ScPt₈ intermetallic [I4/mmm], neutral V(Pt) center; DFT (PBEsol); change in net magnetic moment per vacancy: 0.00 Bohr magnetons
BiCu₃Se₄ (bismuth copper selenide) [I-42m], neutral V(Cu) center; r2SCAN meta-GGA; change in net magnetic moment per vacancy: 0.00 Bohr magnetons
Cu₄ZrTe₄ (copper zirconium telluride) [I-42m], neutral V(Cu) center; r2SCAN meta-GGA; change in net magnetic moment per vacancy: 0.00 Bohr magnetons
SrAg3Sb2 [P-3m1], neutral Sr vacancy; r2SCAN meta-GGA; change in net magnetic moment per vacancy: 0.00 Bohr magnetons
CaMgTi2O6 [R3], neutral O vacancy; r2SCAN meta-GGA; change in net magnetic moment per vacancy: 0.00 Bohr magnetons
LiGeSbTe₃ [P3m1], neutral V(Te) center; r²SCAN+rVV10; change in net magnetic moment per vacancy: 0.00 Bohr magnetons
Cs₂SiB₄O₉ [C2], neutral V(O) center; r2SCAN meta-GGA; change in net magnetic moment per vacancy: 0.00 Bohr magnetons
Hf3TaC4 [R-3m], neutral C vacancy; r2SCAN meta-GGA; change in net magnetic moment per vacancy: 0.00 Bohr magnetons
chalcopyrite CuInSe₂ [I-42d], neutral V(Cu) center; r2SCAN meta-GGA; change in net magnetic moment per vacancy: 0.00 Bohr magnetons
MgZrCl₆ (magnesium zirconium chloride) [P-31c], neutral V(Cl) center; r²SCAN+rVV10; change in net magnetic moment per vacancy: 1 Bohr magnetons
Hg2GeSe4 [I-4], neutral Se vacancy; r²SCAN+rVV10; change in net magnetic moment per vacancy: 0.00 Bohr magnetons
LaNiSb₂ (lanthanum nickel antimonide) [P4/nmm], neutral V(La) center; r²SCAN+rVV10; change in net magnetic moment per vacancy: 0.00 Bohr magnetons
LiHf₃N₄ (lithium hafnium nitride) [I4/mmm], neutral V(N) center; r2SCAN meta-GGA; change in net magnetic moment per vacancy: 0.00 Bohr magnetons
La4MgMo2O12 [C2/m], neutral Mo vacancy; r²SCAN+U; change in net magnetic moment per vacancy: 0.00 Bohr magnetons
AgCd2InSe2S2 [Cm], neutral Se vacancy; r²SCAN+rVV10; change in net magnetic moment per vacancy: 0.00 Bohr magnetons
wurtzite MgSe, neutral V(Se) center; HSE06 hybrid DFT; change in net magnetic moment per vacancy: 0.00 Bohr magnetons
Cs₄MnF₆ (cesium manganese fluoride) [R-3c], neutral V(Mn) center; r²SCAN+U; change in net magnetic moment per vacancy: -7 Bohr magnetons
Al₂Te₂Se [Imm2], neutral V(Al) center; r²SCAN+rVV10; change in net magnetic moment per vacancy: 1 Bohr magnetons
La₂WN₃ (lanthanum tungsten nitride) [Immm], neutral V(N) center; r2SCAN meta-GGA; change in net magnetic moment per vacancy: 1 Bohr magnetons
BaAg2Sn2 [I4/mmm], neutral Ba vacancy; r2SCAN meta-GGA; change in net magnetic moment per vacancy: 0.00 Bohr magnetons
Heusler Pd2ZrAl [Fm-3m], neutral Pd vacancy; r2SCAN meta-GGA; change in net magnetic moment per vacancy: 0.00 Bohr magnetons
chalcopyrite CuGaSe₂ [I-42d], neutral V(Se) center; r2SCAN meta-GGA; change in net magnetic moment per vacancy: 0.00 Bohr magnetons
PdRh₂Se₄ (palladium rhodium selenide) [C2/m], neutral V(Se) center; r2SCAN meta-GGA; change in net magnetic moment per vacancy: 0.00 Bohr magnetons
LuCuTe2 [P3m1], neutral Cu vacancy; r²SCAN+rVV10; change in net magnetic moment per vacancy: 0.00 Bohr magnetons